crystal & symmetry & system & functional & remark & result \\
\hline
shorted FeCAP made of (001)-oriented Pca21 Hf0.5Zr0.5O2 and (111)-oriented, nitrogen-terminated TiN electrodes & - & film 10 cation planes thick, ordered alloy, rock-salt TiN strained in-plane to the film, abrupt one-domain model, polarization measured against cubic fluorite, counting planes from the interface the polarization points away from & r²SCAN+rVV10 & not checked against measurements; an electrode reconstructed & mean Bader charge per cation in cation plane 1 2.62 e; mean Bader charge per cation in cation plane 2 2.67 e; mean Bader charge per cation in cation plane 3 2.67 e; mean Bader charge per cation in cation plane 4 2.67 e; mean Bader charge per cation in cation plane 5 2.67 e; mean Bader charge per cation in cation plane 6 2.67 e \\
layered hexagonal (held flat) GaN with Zn on 25% of the cation sites and W on 8.33% of the cation sites & - & stress-free, one quasi-random Ga32Zn12W4N48 cell & DFT (r2SCAN) & not checked against measurements; a structure has almost no gap, so the k-mesh may be too coarse & energy relative to the wurtzite phase 347.2 meV per formula unit \\
amorphous Ga-Zn mixed oxide with a molar Ga-to-Zn ratio of 2:1 & - & Ga atom (bonded to 4 O; 2.65 Å from the defect) at an O vacancy with one H 2.2 Å away (charge -1; as H on metal; the missing O was bonded to 2 Ga and 1 Zn; the metals nearest to the vacant site are Ga at 1.2 Å, Zn at 1.9 Å, Ga at 2.4 Å, Ga at 2.7 Å and Zn at 3.1 Å) & DFT (r2SCAN) & not checked against measurements; a learned potential made the glass; metals trap two of the electrons; without the cell's charged background, about 0.2 eV higher per unit of positive charge; with the core hole its sign may differ & initial-state Ga 1s core-level binding energy shift relative to the Ga average in the defect-free film 0.04 eV; initial-state Ga 1s core-level shift (CLS) from the same atom's binding energy in the pristine structure 0.21 eV \\
polar orthorhombic (Pca21) HfO2 with Ba on 6.25% of the cation sites and Ta on 12.5% of the cation sites & - & stress-free, one quasi-random Hf26Ta4Ba2O64 cell & DFT-LDA & not checked against measurements & mean optical dielectric constant 5.32 \\
an extra Ag atom in amorphous La2O3 & - & charge 0, mean over cells & PBEsol on r²SCAN geometries & not checked against measurements; a learned potential made the glass; the glass settles at the lowest site, which raises the barrier; charge or spin leaves the guest in some cells & barrier to diffuse 10 Å from its lowest-energy site 2.04 eV \\
β-gallia & No. 12 & S–Be defect pair (S_{O}–Be_{Ga}), most stable configuration of each charge state & hybrid DFT (HSE06) & not checked against measurements & min eig(P_ij), elastic dipole tensor, q = +1, E_F − E_VBM = 0 (positive for expansion) -7.8 eV; middle principal elastic dipole moment at charge +1, Fermi level at VBM (sign convention: positive expands the crystal) 3.9 eV; largest elastic dipole eigenvalue at charge +1, Fermi energy at the valence-band maximum (positive if the lattice expands) 12.3 eV \\
entrance-channel complex of gas-phase protonolysis, WOCl4 + CH3CH(CH3)OH → WO(CH3CH(CH3)O)Cl3 + HCl & - & spin singlet & PBE0-D3(BJ)//ωB97X-D3(BJ) & not checked against measurements & relative enthalpy ΔH at 298 K (isolated reactants taken as zero) -75.0 kJ/mol \\
P on Si's site with added H near the SiO2/Si(001) interface, model 3 & - & at a depth of 3.4 Å in the Si from interface 1 & DFT (r2SCAN) & one site in one model; not checked against measurements & binding energy of H relative to a free H atom (positive if bound), charge state +1 before and after binding 1.32 eV; hydrogen binding energy referenced to the free atom for a Fermi level at the silicon valence band edge (positive when bound) 1.50 eV; BE relative to gas-phase atomic H (E_F = (E_C + E_V)/2 of Si, positive = favorable binding) 1.79 eV; E_bind (isolated H atom reference, E_F = E_CBM(Si), > 0 if bound) 2.17 eV \\
α-Al2O3 & R-3c & Pb on Al's site, charge 0, spin 1/2, about C3 symmetry, nucleus: Al with 6 O at 1.83 to 2.01 Å, 3.37 Å from the atom with the most spin, mean of 3 alike & hybrid DFT (HSE06) & the isotropic part lacks core polarization & a_iso(²⁷Al) -3.58 MHz; b(²⁷Al) = (A_∥ − A_iso)/2 0.43 MHz \\
a 4-layer stack of GaS in AbbA CaaC AbbA BccB stacking & - & sites lettered from the bottom, anions in capitals & HSE06 on r²SCAN+rVV10 geometries & not checked against measurements & computed energy band gap 2.6 eV \\
amorphous In-Zn mixed oxide with a molar In-to-Zn ratio of 2:1 & - & In atom (neighbours O at 2.12, 2.16, 2.16 and 2.20 Å; H at 1.82 Å; nearest metal In at 3.24 Å; 1.82 Å from the defect) at an O vacancy holding two H (charge 0; as two H on metals; the missing O was bonded to 4 In; nearest metals In at 1.7 Å, In at 2.4 Å, In at 2.4 Å, In at 2.8 Å and Zn at 3.7 Å) & DFT (r2SCAN) & not checked against measurements; a learned potential made the glass; includes a lasting rearrangement of the glass; with the core hole its sign may differ & initial-state In 1s core-level binding energy shift relative to the In average in the defect-free film 0.25 eV; initial-state In 1s core-level shift (CLS) from the same atom's binding energy in the pristine structure -0.12 eV \\
tetragonal ZrSiO4 (zirconium orthosilicate) & No. 141 & H–F defect pair (H_{i}–F_{O}), charge state 0 & DFT (r2SCAN) & - & Bader effective charge of an individual Si atom at a distance of 1.5 Å from the defect center 3.08 e; Bader effective charge of an individual Zr atom at a distance of 2.3 Å from the defect center 2.75 e; Bader effective charge of an individual O atom at a distance of 2.3 Å from the defect center -1.49 e; Bader effective charge of an individual Zr atom at a distance of 2.5 Å from the defect center 2.76 e; Bader effective charge of an individual O atom at a distance of 2.6 Å from the defect center -1.48 e; Bader effective charge of an individual O atom at a distance of 2.7 Å from the defect center -1.48 e \\
the gas-phase abstraction Ru(cod)(CO)3 + OH → Ru(cyclo[CH2CH2CHCHCH2CHCHCH])(CO)3 + H2O & - & cod: 1,5-cyclooctadiene & ωB97X-D3(BJ) & - & ΔS‡(298 K, 1 bar) relative to separated reactants on the doublet surface -141.2 J/(mol K); ΔZPE‡ (doublet, relative to separated reactants) -7.3 kJ/mol \\
diamond-cubic Ge & Fd-3m & Co on Ge's site, at the measured lattice, charge -2, spin 3/2, about Td symmetry, nucleus: Ge with 4 Ge at 2.45 to 2.46 Å, 8.01 Å from the atom with the most spin, mean of 12 alike & DD-PBE0 on HSE06 geometries & - & N↑ − N↓ in the atom's Voronoi cell 0.009 electrons \\
dissociation of adsorbed WOF3 into adsorbed WOF2 and F on O-covered, Si-terminated tetragonal WSi2(112) (12.9 O nm⁻²) & - & A = 1.24 nm² & harmonic transition-state theory on r²SCAN+rVV10//rev-vdW-DF2 & the same calculation in rev-vdW-DF2 missed its lab check on clean surfaces' barriers; the surface itself rearranges; the layer rearranges into a higher form than its reference, and a lower one may exist; may include a further rebuilding of the surface; may be too fast, as any rise to the separated fragments isn't counted; a reactant or product has no intact minimum; further bonds break past the saddle & log10 of the forward rate coefficient in s⁻¹ at 200 °C 12.4; log10 of the forward rate coefficient in s⁻¹ at 300 °C 12.4; log10 of the forward rate coefficient in s⁻¹ at 400 °C 12.5 \\
HfB2 & P6/mmm & Na migration by the vacancy mechanism, on Hf's site, paired with a vacancy of Hf & DFT (r2SCAN) & - & q_Bader(Na) at the transition state 0.77 e; transition-state sodium magnetic moment 0 Bohr magnetons; relaxation volume at the saddle point 3.4 Å3; minimum Na-B distance at the transition state 2.41 Å; minimum Na-Hf distance at the transition state 2.51 Å \\